Simulation summary

- bare Pt(111), one impact of a neutral 6.8 eV Xe atom, incident at 30° from the normal, on a line that passes 1.27 Å from Pt at the top and 1.59 Å from Pt at the top, slab at 0 K, depths below the host's highest atom, negative above it: r²SCAN molecular dynamics (remark: one trajectory, not a mean) Ek(slab) after 120.9 fs 2.34 eV, Ek(slab) after 156.9 fs 1.90 eV, Ek(slab) after 192.9 fs 1.69 eV, Ek(slab) after 228.9 fs 1.57 eV, Ek(slab) after 300.9 fs 1.67 eV, Ek(slab) after 336.9 fs 2.13 eV
- bare W(100), one impact of a neutral 25 eV He atom, incident along the normal, on a line that passes 1.65 Å from W at the top and 1.80 Å from W at the top, slab at 0 K, depths below the host's highest atom, negative above it: r²SCAN molecular dynamics (remark: one trajectory, not a mean) Ek(slab) after 80.1 fs 1.15 eV
- F-passivated 2×1 Si(100) surface with each dimer atom capped by a single F, one impact of a neutral 35 eV Ar atom, incident along the normal, on a line that passes 1.31 Å from Si 2.5 Å below the top and 0.63 Å from Si 3.9 Å below the top, slab at 0 K, depths below the host's highest atom, negative above it: r²SCAN molecular dynamics (remark: one trajectory, not a mean) Ek(slab) after 1 fs 0.00 eV, Ek(slab) after 6 fs 0.00 eV, Ek(slab) after 11 fs 0.01 eV, Ek(slab) after 16.1 fs 0.08 eV, Ek(slab) after 21.2 fs 0.34 eV, Ek(slab) after 26.3 fs 0.62 eV
- pristine (-111) facet of m-HfO2, one impact of a neutral 35 eV Ar atom, incident along the normal, aimed at a point 0.1 Å from the highest Hf atom, on a line that passes 1.69 Å from O at the top and 0.10 Å from Hf 0.9 Å below the top, slab at 0 K, depths below the host's highest atom, negative above it: r²SCAN molecular dynamics (remark: one trajectory, not a mean) Ek(slab) after 1 fs 0.00 eV, Ek(slab) after 6 fs 0.00 eV, Ek(slab) after 11 fs 0.00 eV, Ek(slab) after 16 fs 0.02 eV, Ek(slab) after 21.2 fs 0.34 eV, Ek(slab) after 26.2 fs 4.21 eV